{"formula": "the reaction CH3CH2CHC* → CH3CHCHC* + H* on N/Ti-terminated TiN(100)", "xc": "optB88-vdW//rev-vdW-DF2", "remark": "the same calculation in rev-vdW-DF2 missed its lab check", "reaction barrier measured from the adsorbed reactant [eV]": 1.27}
{"formula": "TiN/Al0.67Sc0.33N/TiN stack in short circuit ((0001)-oriented wurtzite film, Ti-terminated (111) electrodes)", "case": "8 cation planes thick, ordered alloy with zigzag chains of the rarer cation, at +2% biaxial strain, rock-salt TiN strained to fit the film, abrupt single-domain model", "xc": "r²SCAN+rVV10", "remark": "not checked against measurements", "mid-film out-of-plane polarization as a fraction of the bulk value [%]": 110}
{"formula": "amorphous SiO2 with 4.1 OH per nm²", "case": "reaction O-[C4H12NSi]* + Ti(NMe2)4 → O-Ti(NMe2)3* + [C4H12NSi]NMe2 (Ti(NMe2)4 = tetrakis(dimethylamido)titanium) at a full inhibitor layer of bis(dimethylamino)dimethylsilane (bound by SiMe2(NMe2)2 + H* → SiC4H12N* + C2H7N; 2.1 per nm²), 1.45 nm² cell", "xc": "optB88-vdW//r²SCAN+rVV10", "remark": "not checked against measurements; an unconfirmed saddle; one patch of a glass that a learned potential made; the slab has a lower form", "transition-state energy relative to the separated reactants [eV]": 1.23, "Ea from the adsorbed state [eV]": 2.21}
{"formula": "gaseous CrO2F2", "case": "name: difluorodioxochromium", "xc": "B2GP-PLYP-D3(BJ)//ωB97X-D3(BJ)", "remark": "not checked against measurements; the double hybrid and the other functionals disagree", "vertical IE [eV]": 14.86, "AIE [eV]": 14.87, "EA (vertical) [eV]": 1.57}
{"formula": "O vacancy with added 2 H near the interface of HfO2 on Si(001)", "case": "0.3 Å into the amorphous HfO2 from interface 1, the upper (001) face of Si against HfO2", "xc": "HISS", "remark": "one site in one model; one charge is only metastable; the passivant doesn't stay bonded at the defect; its depth differs with its charge; the same calculation in HSE06 missed its lab check", "+3/+2 trap level above the silicon valence band edge [eV]": -0.16, "+2/+1 trap level above the silicon valence band edge [eV]": 2.30}
{"formula": "hexagonal Pd2Si", "sg": "P-62m", "case": "complex of one Si atom on an Pd site and one Pd vacancy", "xc": "RPBE", "remark": "not checked against measurements; its lowest form is 2 × Pd vacancy plus Si interstitial; may not be converged with the cell's size; may depend on the cell's size; the crystal distorts easily, so it may depend on the cell", "E_bind for 2 × Pd vacancy and Si interstitial (positive if bound) [eV]": 0.07}
{"formula": "the gas-phase dissociative electron attachment e⁻ + Hf(NH2)2(NMe2)2 → Hf(NH2)2(NMe2)⁻ + NMe2", "xc": "r²SCAN-D4//ωB97X-D3(BJ)", "remark": "not checked against measurements", "thermodynamic threshold energy at 0 K [eV]": 3.69}
{"formula": "wurtzite ZnO with Cd on 8.33% of the cation sites", "case": "stress-free, one quasi-random Zn44Cd4O48 cell", "xc": "LDA", "remark": "not checked against measurements", "low-frequency dielectric constant for E ⊥ c, clamped cell": 9.91, "ε33^S (static)": 10.62}
{"formula": "a-Si3N4 with 4.3 NH2/nm² and 4.3 NH/nm²", "case": "O atom (in CH3O3S; bonded to S; one of 2 alike) of reacted MeSO3H (split into CH3O3S (on Si) and H (on N)), areal coverage of 0.86 per square nanometer", "xc": "PBEsol ΔSCF on r²SCAN+rVV10 geometries", "remark": "its lab check passed, but had no case like this; one small patch, and a learned potential made the glass; the surface is metastable, as it has a lower form; other products may be lower", "O 1s XPS peak position on a binding-energy scale zeroed at the adsorbate-free surface's vacuum level and calibrated with one measured line [eV]": 536.69}
{"formula": "cubic Cu", "sg": "Fm-3m", "case": "indium on the copper sublattice at the γus configuration for (110) slip by 1/2[1-10]", "xc": "r²SCAN", "remark": "not checked against measurements", "ΔE_seg (site adjacent to the fault plane, nearest position, negative = segregation favored) [eV]": -0.148, "E_seg at the most stable site near the fault, negative for binding [eV]": -0.156}
{"formula": "Zn/O co-substituted zinc-blende AlN with cation-site Zn and anion-site O fractions of 2.08% and 2.08% respectively", "case": "unstressed, disorder represented by a single Al47ZnN47O quasirandom cell", "xc": "HSE06 on r²SCAN+rVV10 geometries", "remark": "not checked against measurements", "energy relative to the wurtzite phase [meV per formula unit]": 50.9}
{"formula": "otherwise H-covered Si(110)", "case": "reaction H2S(g) → SH* + H* (dissociative adsorption) at two bonded surface atoms (bare Si and bare Si), 1.25 nm² cell", "xc": "r²SCAN+rVV10", "transition-state interatomic distance of the S–Si bond made in the reaction [angstrom]": 2.32, "transition-state interatomic distance of the H–Si bond made in the reaction [angstrom]": 2.13, "TS bond length of the S–H bond that is cleaved [angstrom]": 1.50, "lower bound on the imaginary frequency of the transition state [cm-1]": 385}
{"formula": "hexagonal TaSi2", "sg": "P6222", "case": "random distribution of Ta on the Si sublattice, Si-site fraction 18%, overall site fraction 12.2/100", "xc": "r²SCAN on PBEsol geometries", "DOS at EF [states/(eV atom)]": 0.38}
{"formula": "SiBrI adsorbed on the Si-terminated Mo3Si(110) surface", "xc": "rev-vdW-DF2", "remark": "this method missed its lab check; some starts fell apart, so it may be short-lived", "formation energy referenced to gas-phase HBr, SiH4, HI and H2 [eV]": -2.86}
{"formula": "monolayer h-BN", "case": "etch step F2(g) → F (near the surface, with no covalent bond to it) + F (on 1 B) (F2 breaking its F-F bond), cell area 1.35 nm²", "xc": "HSE06-D3(BJ)//r²SCAN+rVV10", "remark": "not checked against measurements; a spin crossing wasn't calculated; a structure isn't fully relaxed; its electronic state is in doubt", "activation energy of the reverse reaction [eV]": 0.23}
{"formula": "one Cl atom filling a monovacancy 4.6 Å beneath the Ru(10-10) surface", "xc": "rev-vdW-DF2", "Cl height above the topmost atoms of the clean surface [angstrom]": -4.56, "shift of Cl from its lattice site [angstrom]": 0.52, "distance between Cl and the closest Ru atom [angstrom]": 2.32, "Cl Bader charge [e]": -0.42, "largest shift in a host atom's position [angstrom]": 0.10}
{"formula": "metal-ferroelectric-metal stack of (001)-oriented P4mm PbTiO3 and Ir(001) electrodes at zero bias", "case": "17 cation planes thick, ending in PbO, fcc Ir strained to fit the film, abrupt single-domain model, at the interface that the polarization points away from", "xc": "r²SCAN+rVV10", "remark": "not checked against measurements", "areal density of O(film)–Ir(electrode) contacts [per nm²]": 6.6, "minimum distance between O in the film and Ir in the electrode [angstrom]": 1.96, "average length of interfacial contacts between O atoms of the film and Ir atoms of the electrode [angstrom]": 1.96, "areal density of Pb(film)–Ir(electrode) contacts [per nm²]": 6.6, "minimum distance between Pb in the film and Ir in the electrode [angstrom]": 2.73, "average length of interfacial contacts between Pb atoms of the film and Ir atoms of the electrode [angstrom]": 2.73}
{"formula": "gaseous Si(nPr)4", "xc": "PBE0-D3(BJ)", "dipole moment [D]": 0.00, "ε_HOMO [eV]": -7.63, "calculated frontier orbital energy gap [eV]": 7.41, "ZPE correction to the electronic energy [kJ mol⁻¹]": 989.4, "S°(298 K) [J/(mol K)]": 581, "harmonic wavenumber of the most intense infrared absorption [cm-1]": 3113}
{"formula": "gas-phase reaction TiCl4 → TiCl3 + Cl", "xc": "r²SCAN-D4//PBE0-D3(BJ)", "ΔH_rxn at 298 K [kJ mol⁻¹]": 404.5}
{"formula": "water-induced Ge–N bond breaking at an oxidized germanium nitride surface under aqueous conditions (cluster model: Ge(OH)3-NHGe(OH)3)", "case": "associative mechanism, in pure water, 3 extra water molecules treated explicitly", "xc": "ωB97M-V/C-PCM//B3LYP-D4", "remark": "this method missed its lab check", "Gibbs energy ΔG of the post-reactive complex relative to the reactants at infinite separation (25 °C) [kJ mol⁻¹]": -1.1}
{"formula": "the aqueous equilibrium [HfF2(OH)2(H2O)2] + HF ⇌ [HfF3(OH)(H2O)2] + H2O", "xc": "PBE0-D3(BJ)/SMD//B3LYP-D4 with no outer waters", "remark": "not checked against measurements, and ωB97M-V/SMD's mean absolute error on binding constants is 8.1 log units", "log K value for the reaction at 25 °C": 9.9}
{"formula": "V–La pair (neutral atoms, isolated)", "case": "lowest state found, φ defined by V(r) = (Z_1Z_2e²/4πε_0r)φ(r)", "xc": "scalar-relativistic r²SCAN", "remark": "not checked against measurements; r2SCAN's free V atom has a configuration that isn't the lowest in CCSD(T); r2SCAN's free La atom has a configuration that isn't the lowest in CCSD(T)", "screening function at an interatomic distance of 1.6 Å": 0.000588, "screening function at an interatomic distance of 1.8 Å": 6.24e-05, "screening function at an interatomic distance of 2 Å": -0.000151, "screening function at an interatomic distance of 2.2 Å": -0.000229}
{"formula": "a shorted capacitor of wurtzite GaN (0001) between Ta-ended TaN(111) electrodes", "case": "8 cation planes thick, rock-salt TaN strained to fit the film, single domain", "xc": "r²SCAN+rVV10", "remark": "not checked against measurements; an interface reacted; a band edge is near the Fermi level in r2SCAN+rVV10, so carriers may spill into the film", "zero-field surface-normal polarization of the local structure at mid-thickness (layered hexagonal P6₃/mmc phase taken as P = 0) [μC/cm2]": 132.9, "electric flux density D at mid-thickness of the film [μC/cm2]": 131.6}
{"formula": "tetragonal Ni16La7", "sg": "I-42m", "case": "after r2SCAN structural relaxation", "xc": "PBEsol", "ρλ along the a axis at constant λ [×10⁻¹⁶ Ω m²]": 33.2, "c-axis ρ₀λ figure of merit in the constant-mean-free-path approximation [×10⁻¹⁶ Ω m²]": 31.7, "ρλ (constant λ, from direction-averaged σ) [×10⁻¹⁶ Ω m²]": 32.7}
{"formula": "NH-for-S substitution in a free-standing octahedral (1T) HfS2 monolayer", "xc": "HSE06", "remark": "not checked against measurements", "formation energy when neutral (from N2 gas, H2 gas and α-S) [eV]": 0.19}
{"formula": "gas-phase ion-pair formation e⁻ + GaMe2(O2CH) → GaMe2⁺ + O2CH⁻ + e⁻", "xc": "r²SCAN-D4//ωB97X-D3(BJ)", "remark": "not checked against measurements", "thermodynamic threshold energy at 0 K [eV]": 7.58}
{"formula": "Re(0001) with 3.8 F per nm² on its terrace", "case": "etch step *ReF3 + *F → ReF4(g) (the Re is an adatom, and takes F from the terrace), 1.05 nm² cell", "xc": "RPBE//r²SCAN+rVV10", "remark": "not checked against measurements", "ΔE_rxn with the product adsorbed in its lowest-energy form found [eV]": 0.04}
{"formula": "wurtzite AlN with 16.7% In on the cation sublattice", "case": "(0001) film under +2% biaxial strain, one quasirandom Al40In8N48 supercell, lowest of the unconstrained polarization-reversal paths found, 48 f.u. reversed", "xc": "LDA", "remark": "not checked against measurements", "polarization reversal barrier [meV per formula unit]": 85.3}
{"formula": "cyclopentadienyl (Cp) adlayer on Ir(211)", "case": "supercell area of 1.82 nm²", "xc": "optB88-vdW//rev-vdW-DF2", "remark": "not checked against measurements; a forced packing, past saturation", "average formation energy per adsorbate with respect to CH4 and H2 gases, 4.4 adsorbates/nm² [eV]": 4.73, "average formation energy per adsorbate with respect to CH4 and H2 gases, 4.9 adsorbates/nm² [eV]": 5.10}
{"formula": "a rearranged form of fluorinated monoclinic HfO2(-111), with F, after replacing 4.6 O per nm² by 2 F each", "case": "1.31 nm² cell", "xc": "HSE06//r²SCAN+rVV10", "remark": "a rebuilt layer, which a real surface needn't reach", "highest occupied energy level in the top half of the slab with respect to vacuum [eV]": -10.74, "CBM of the slab's upper half vs. vacuum [eV]": -3.78}
{"formula": "perovskite modification of SrCeO3", "case": "sp. gr. Pnma, zero external stress", "xc": "r²SCAN+rVV10", "remark": "not checked against measurements", "O weight at the valence band maximum (VBM)": 0.71, "Ce weight at the valence band maximum (VBM)": 0.27, "Ce character of the CBM": 1}
{"formula": "gaseous WO2(OH)", "case": "name: hydroxodioxotungsten", "xc": "ωB97X-D3(BJ)", "Hirshfeld atomic charge of W [e]": 0.82, "Hirshfeld charge per terminal O on the central W atom [e]": -0.35, "total Hirshfeld charge on the hydroxido ligand [e]": -0.11, "spin population (Hirshfeld) of the tungsten atom": 0.98, "Hirshfeld spin population per terminal O on the central W": 0, "OH ligand Hirshfeld spin population": 0.01}